Calculated properties

At the r2SCAN on r2SCAN+rVV10 geometries level, a Ti atom (bonded to 4 F, and to Co of the surface) of intact adsorbed TiF4 on adsorbate-free (111) surface of CoSi2 with Si/Co/Si as its top three atomic layers (surface coverage 0.91 nm⁻²) shows an atoms-in-molecules (AIM) charge on Ti in the ground state of 2.06 e, a Ti Bader charge (core-hole state, incl. hole charge) of 1.70 e and a Bader electrons gained by the adsorbate upon core-hole creation (overestimates the charge transfer) of 1.23.
According to r2SCAN+rVV10, the etch step CH3F(g) → CH3 (on 1 Pd) + F (on 3 Pd) (CH3F breaking its C-F bond) on clean Pd(111) (periodic surface cell, 1.05 nm² in area) (remark: not checked against measurements; r2SCAN+rVV10's magnetism here may be an artefact) has an energy of adsorption before the reaction step (negative if bound) of -0.35 eV and an E(product) − E(separated reactants) of -0.32 eV.
At the RPBE level, SiH3Cl adsorbed on bare RuAl(110) (coverage 1.00 per nm², intact) (remark: the same calculation in r2SCAN+rVV10 missed its lab check; the program warned about an electronic state; at best metastable, as a reacted form is lower in r2SCAN+rVV10) shows an adsorption energy, defined as E(adsorbate/surface) − E(surface) − E(free adsorbate) of -0.02 eV.
At the LAK ΔSCF on r2SCAN geometries level, an O atom (neighbours Ga at 1.83 Å (which has 5 O), In at 2.10 Å (6 O), In at 2.15 Å (5 O)) in amorphous InGaZnO4 (cooled at 3 K/ps) (defect-free, quenched sample 7) (remark: not checked against measurements; a learned potential made the glass) shows an O 1s core-level shift (CLS) from the mean O binding energy in the pristine film of -0.66 eV.
At the HSE06 band edges on the r2SCAN+rVV10 line-up level, a wurtzite Al0.67Sc0.33N(0001) capacitor with short-circuited Pt(111) electrodes (8 cation planes thick, ordered alloy with zigzag chains of the rarer cation, fcc Pt strained to fit the film, abrupt single-domain model, with Mg in place of all the outermost cations at its top interface, polarized away from the top interface) (remark: this method missed its lab check) shows an electron barrier height for polarization directed away from the interface of 2.51 eV, an electron barrier height for polarization directed toward the interface of 2.45 eV, a hole injection barrier at the electrode from which the polarization points away of 1.67 eV and a p-type Schottky barrier with polarisation pointing towards the interface of 1.73 eV.
According to r2SCAN on r2SCAN+rVV10 geometries, a C atom (in a molecule with no bond to the surface; bonded to 2 C and F; one of 2 alike) of intact adsorbed hexafluorobutadiene on amorphous SiO2 surface at a coverage of 4.1 OH per nm² (surface coverage 0.69 nm⁻²) (remark: one small patch, and a learned potential made the glass; the surface is metastable, as it has a lower form) has an atoms-in-molecules (AIM) charge on C in the ground state of 0.69 e, a C Bader charge (core-hole state, incl. hole charge) of -0.54 e, a Bader electrons gained by the adsorbate upon core-hole creation (overestimates the charge transfer) of 0.05 and a max–min spread in initial-state C 1s chemical shifts among like atoms of 0.09 eV.
According to ωB97M-V//ωB97X-D3(BJ), the EI fragmentation (CF3CO)2O + e⁻ → [CF3]⁺ + CF3C(O)OCO + 2e⁻ (gas phase) (parent molecule: trifluoroacetic anhydride) has a thermodynamic threshold (T = 0 K) of 12.75 eV.
At the r2SCAN+rVV10 level, the reaction O-H* + Hf(OtBu)4 → O-Hf(OtBu)3* + tBuOH (Hf(OtBu)4 = tetrakis(tert-butoxo)hafnium) on a-HfO2 with a surface OH coverage of 6.7 per nm² (2.39 nm² of surface per supercell) (remark: this method missed its lab check on barriers; one patch of a glass that a learned potential made) shows an activation energy Ea referenced to the adsorbed state of 0.43 eV and a transition-state energy referenced to the reactants at infinite separation of -2.08 eV.
At the optB88-vdW//r2SCAN+rVV10 level, a full inhibitor layer of (dimethylamino)trimethylsilane (bound by SiMe3(NMe2) → SiC3H9* + C2H6N*) on (110)-oriented W with a (2×1) superstructure of O in threefold hollows (one O per two surface W atoms) (1.70 nm² supercell, coverage of 1.2 molecules/nm²) (remark: r2SCAN+rVV10 missed its lab check on layers' densities and losses; sensitive to the site) shows a mean reaction energy per molecule of -1.73 eV and a reaction energy for re-adsorption of the most weakly bound molecule of -1.62 eV.
At the ωB97X-D3(BJ) level, the gas-phase ligand exchange RhCp(CO)2 + Al(CH3)3 → Rh(CH3)(CO)2 + Al(CH3)2Cp shows an activation entropy at 298 K and 1 bar relative to the separated reactants on the singlet surface of -200.0 J/(mol K) and a ZPVE term in the enthalpy barrier for the singlet channel with respect to infinitely separated reactants of 5.1 kJ mol⁻¹.
At the PBE0-D3(BJ)//ωB97X-D3(BJ) level, the gas-phase dissociative ionization e⁻ + SiF4(NMe3) → SiF3(NMe3)⁺ + F + 2 e⁻ (remark: not checked against measurements) shows a thermodynamic threshold (T = 0 K) of 11.47 eV.
According to r2SCAN+rVV10, TiCl4 adsorbed on a free monolayer of h-BN (coverage 0.74 per nm², intact) (remark: not checked against measurements) has an adsorption energy, defined as E(adsorbate/surface) − E(surface) − E(free adsorbate) of -0.39 eV.
At the r2SCAN+rVV10 level, the reaction MoOF4 → MoOF3* + F* on clean Ru(0001) (1.01 nm² of surface per supercell) (remark: this method missed its lab check on barriers; a higher saddle may lie on the way) shows a transition-state energy referenced to the reactants at infinite separation of -2.27 eV.
According to optB88-vdW//r2SCAN+rVV10, the reaction RuCpEt(CO)2 → RuC9H10O2* (in which the surface's Si-N bond parts; RuCpEt(CO)2 = dicarbonyl(cyclopentadienyl)(ethyl)ruthenium) on amorphous Si3N4 with 4.3 NH2 and 4.3 NH per 100 Å² of surface (1.16 nm² of surface per supercell) (remark: not checked against measurements; its edge-sharing tetrahedra may be unusually reactive; one patch of a glass that a learned potential made; the slab has a lower form) has an adsorbed-product state energy with respect to the isolated reactants of -0.91 eV.
According to detailed balance with unit sticking on rev-vdW-DF2, Al(dmap)I2 adsorbed on Al/Ni-terminated NiAl(110) (dmap: 1-dimethylamino-2-propoxide) (remark: this method missed its lab check on binding energies; a bond is so stretched that an adsorbate may be little more than its pieces; some starts fell apart, so it may be short-lived) has a log10 k_des (s⁻¹) at 200 °C of 0.8, a log10 k_des (s⁻¹) at 300 °C of 3.9 and a log10 k_des (s⁻¹) at 400 °C of 6.0.
According to detailed balance with unit sticking on rev-vdW-DF2, SiBr2 adsorbed on the (110) facet of Mo3Si with Si as the terminating layer (remark: this method missed its lab check on binding energies; some starts fell apart, so it may be short-lived) has a log10 k_des (s⁻¹) at 200 °C of -8.6, a log10 k_des (s⁻¹) at 300 °C of -4.1 and a log10 k_des (s⁻¹) at 400 °C of -1.0.
According to r2SCAN+rVV10, the reaction Ru(PhEt)(Et-chd) → Ru(PhEt)* + Et-chd* (Ru(PhEt)(Et-chd) = (1-ethyl-1,4-cyclohexadiene)(ethylbenzene)ruthenium) at a full inhibitor layer of pyridine (bound by pyridine → C5H4N* + ½ H2; 4.5 per nm²) on pristine (100) surface of TiN (1.78 nm² of surface per supercell) (remark: not checked against measurements; a structure isn't fully relaxed; a surface atom is drawn up, over an unknown barrier; from a constrained structure, not a true saddle) has a transition-state energy referenced to the reactants at infinite separation of 6.33 eV and a transition-state destabilization by the inhibitor (positive if raised), inhibited minus uninhibited surface at their respective best sites of 6.22 eV.
At the r2SCAN meta-GGA level, oxygen interstitial (O_i) in a-In-Ga-Zn-O with In:Ga:Zn = 3:1:2 (site of a peroxide dumbbell at defect charge 0, one O lying 1.86 Å from Ga and 2.27 Å from In, its partner 2.02 Å from Zn and 2.32 Å from In) (remark: a learned potential made the glass; not checked against measurements, and a related check on crystals missed; one site in one model) shows an E(0/2-) - E_VBM of 0.82 eV.
According to HSE06 on r2SCAN geometries, an O atom (neighbours Ga at 1.85 Å (which has 4 O), Ga at 1.90 Å (4 O), Ga at 1.96 Å (5 O); 2.46 Å from the defect) at an O vacancy holding two H (charge +1; as two H on metals; the missing O was bonded to 1 In and 3 Ga; nearest metals Ga at 2.1 Å, Ga at 2.3 Å, In at 2.3 Å, Ga at 2.9 Å and In at 3.6 Å) in amorphous oxide of In and Ga in the atomic ratio 1:5 (remark: a learned potential made the glass; the structure isn't a minimum in HSE06; this form is never the stable one in HSE06) has a ¹⁷O isotropic hyperfine coupling constant of -21.9 MHz, a ¹⁷O hyperfine tensor eigenvalue closest to zero of -8.4 MHz, an intermediate-magnitude ¹⁷O A-tensor principal component of -8.9 MHz and a largest-magnitude principal value of the ¹⁷O hyperfine tensor of -48.4 MHz.
At the PBEsol on HSE06 geometries level, Au at the Zn position (Au_Zn) in wurtzite zinc oxide (charge +2, spin 1/2, about Cs symmetry, nucleus: Zn with 4 O at 1.93 to 2.05 Å, 2.03 Å from the atom with the most spin) shows a ⁶⁷Zn electric quadrupole coupling e²qQ/h of 24.4 MHz and an integrated spin magnetization in the atom's Voronoi volume of 0.001 electrons.
At the HSE06 hybrid DFT level, Cl on S's site beside Cl on S's site across the layer in free-standing monolayer 2H-MoS2 (remark: not checked against measurements) shows a pairing energy for neutral defects (> 0 is attractive) of 0.26 eV.
At the LAK on r2SCAN geometries level, an O atom (neighbours Ga at 1.82 Å (which has 4 O), Ga at 1.85 Å (4 O), Zn at 1.90 Å (3 O); 2.76 Å from the defect) at an O vacancy holding two H (charge +1; as H2; the missing O was bonded to 1 In and 2 Ga; nearest metals Ga at 2.1 Å, In at 2.5 Å, Ga at 2.6 Å, Ga at 2.9 Å and Ga at 3.4 Å) in a-In–Ga–Zn–O with cation ratio In:Ga:Zn = 1:4:1 (remark: not checked against measurements; a learned potential made the glass; this form is never the stable one in HSE06) shows a ¹⁷O isotropic hyperfine coupling constant of -30.7 MHz, a ¹⁷O hyperfine tensor eigenvalue closest to zero of -21.7 MHz, an intermediate-magnitude ¹⁷O A-tensor principal component of -22.0 MHz and a largest-magnitude principal value of the ¹⁷O hyperfine tensor of -48.6 MHz.
At the LAK ΔSCF on r2SCAN geometries level, a Ga atom (neighbours O at 1.81, 1.86, 1.87 and 1.89 Å; nearest metal Ga at 2.98 Å) in a-In–Ga–Zn–O with cation ratio In:Ga:Zn = 2:1:1 (defect-free quenched configuration #4) (remark: not checked against measurements; a learned potential made the glass) shows a Ga 2p core-level shift (CLS) from the mean Ga binding energy in the pristine film of -0.09 eV.
According to r2SCAN+rVV10, the reaction MoCp2H2 → MoH(C5H5)2* + H* (MoCp2H2 = bis(cyclopentadienyl)dihydridomolybdenum) on clean Pt(111) (1.07 nm² of surface per supercell) (remark: not checked against measurements; its electronic state is in doubt) has an adsorbed-product state energy with respect to the isolated reactants of -2.52 eV.
At the r2SCAN+rVV10//PBE0-D3(BJ) level, the gas-phase reaction WO2Cl → WOCl + O (remark: not checked against measurements) shows a reaction enthalpy ΔrH at T = 298 K of 703.0 kJ mol⁻¹.
At the DLPNO-CCSD(T)/CBS//B3LYP-D4 plus ωB97M-V/SMD solvation level, the aq. reaction producing GeH4 + GeH2(OH)(GeH3) from H2O + GeH2(GeH3)2 (1 molar in pure water, molecules treated as undissociated, explicit solvent omitted) (remark: checked against only a few measurements) shows a G(products) − G(reactants) at 25 °C of 15.0 kJ mol⁻¹.
At the LAK ΔSCF on r2SCAN geometries level, an O atom (neighbours Ga at 1.81 Å (which has 4 O), Ga at 1.82 Å (4 O), Zn at 2.30 Å (5 O); 2.85 Å from the defect) at interstitial H (charge -1; as H on metal; nearest metals Zn at 1.7 Å, Zn at 2.1 Å, Ga at 2.5 Å, In at 3.2 Å and Zn at 3.4 Å) in a-In–Ga–Zn–O with cation ratio In:Ga:Zn = 1:3:2 (remark: not checked against measurements; a learned potential made the glass; usually not the lowest form at this charge; without the cell's charged background, about 0.2 eV higher per unit of positive charge) shows an O 1s core-level shift (CLS) from the mean O binding energy in the pristine film of -0.13 eV.
According to r2SCAN+rVV10//rev-vdW-DF2, the reaction Ti(N(CH3)2)2(C2H4)Cl* → Ti(N(CH3)2)2Cl* + C2H4* on Al-terminated γ-TiAl(110) (remark: this method puts whole depositions too far uphill; the slab's lower magnetic state isn't used) has a reaction energy with each species adsorbed separately of 0.04 eV.
According to CCSD(T)//ωB97X-D3(BJ), the gas-phase dissociation SeH(OMe) → Se(OMe) + H (remark: not checked against measurements) has a ΔE_diss(0 K) of 2.97 eV.
According to DD-PBE0 on r2SCAN geometries, an interstitial Al atom in low-density a-SiO2 (mean over the most stable site of each cell) (remark: not checked against measurements; the glass is a bond-switching model) has an E(+/0) - E_VBM of 6.98 eV.
At the optB88-vdW//rev-vdW-DF2 level, the reaction AlH2Cl* → AlH2* + Cl* on Mo(110) (remark: this method puts whole depositions too far uphill) shows a reaction energy with each species adsorbed separately of -0.19 eV.
According to r2SCAN meta-GGA, a Fe interstitial (Fe_i) in cubic boron arsenide (charge q = 0, 2S = 2) has a separation between the iron atom and each of its 4 nearest boron atoms of 2.11 Å, a Fe–B bond-stretching stiffness for each of the 4 B atoms closest to Fe of 3.7 eV/Å², a separation between the iron atom and each of its 6 nearest arsenic atoms of 2.48 Å and a Fe–As bond-stretching stiffness for each of the 6 As atoms closest to Fe of 4.4 eV/Å².